Calculated properties

When the Ru + Cd system (two neutral atoms in free space) (lowest state found, referenced to the free atoms) is calculated with scalar-relativistic CCSD(T) (remark: not checked against measurements), the E_int at R = 0.4 Å is 5734.7 eV, the E_int at R = 0.45 Å is 4101.3 eV, the E_int at R = 0.5 Å is 3035.0 eV, the E_int at R = 0.6 Å is 1736.9 eV, the E_int at R = 0.7 Å is 1002.3 eV and the E_int at R = 0.8 Å is 582.9 eV.
We ran HSE06-D3(BJ)//r2SCAN+rVV10 with a ωB97M-V cluster correction on the reaction Si-H* + SiH3(NSi2H6) → Si-SiH3* + disilazane (ligand exchange on a hydrogen-ended surface) on Si(100)-(2×1), with one H on each dimer atom (1.18 nm² cell) (remark: not checked against measurements) and found that its reactant adsorption energy (negative if bound) is -0.60 eV, its final-state energy with the by-product desorbed, referenced to the isolated reactants is 0.26 eV, its energy of the adsorbed products relative to the separated reactants, prior to desorption is -0.12 eV and its E_des of the gas-phase product is 0.37 eV.